Calculated properties

VZrSb, (100) slab, ~8 Å thick, indexed on the ordered crystal's axes, outermost Sb replaced by As; r²SCAN (remark: doubtful: the cells may be in different spin or electronic states, so their differences needn't come from the stated change); net magnetic moment μ 0.46 μB per atom